* YCl in R-3m: rev-vdW-DF2 mean atomic volume 27.5 Å³ per atom
* holmium digermanate pyrogermanate, ion: H, by: interstitial, directions: 1: a search for hops corrected in HSE06 (with a learned potential, which alone relaxed some or all structures) HSE06 migration barrier of interstitial H along the lowest-energy path 0.544 eV
* orthorhombic-I HfO2 in Pbca: DD-RSH-CAM with spin-orbit coupling calculated energy by which the lowest direct gap exceeds the band gap with the DD-RSH-CAM functional 0.17 eV
* ZrSr<sub>2</sub>O<sub>4</sub> in No. 55, (011) surface: r²SCAN γ<sub>surf</sub> 1.04 J/m²
* Al<sub>4</sub>CoY<sub>2</sub>Ge<sub>2</sub> in No. 139, neutral cobalt vacancy (V<sub>Co</sub>), Co-rich conditions: r²SCAN defect formation energy 3.11 eV
* Cu16Cd7Sn8WTe16S16 in Cm: r2SCAN+rVV10 bulk modulus B 57 GPa
* 4Hb-TaS2 in P63/mmc: r²SCAN net spin moment 0.00 μB/atom
* Ti<sub>7</sub>GaN<sub>8</sub> in No. 225: r²SCAN bulk modulus B 288 GPa
* La3In4Ge in I4/mcm, (101) surface: r²SCAN molecular NH<sub>3</sub> adsorption energy (DFT, r2SCAN) -0.92 eV
* Sr<sub>4</sub>Te<sub>3</sub> in No. 166, (01-18) surface: r2SCAN+rVV10 γ<sub>surf</sub> 0.41 J/m²
* SnZrO<sub>4</sub> in No. 65: an optimally tuned hybrid with spin-orbit coupling calculated bandgap energy 4.57 eV
* SnCo<sub>3</sub>B in No. 221: r²SCAN bulk modulus B 188 GPa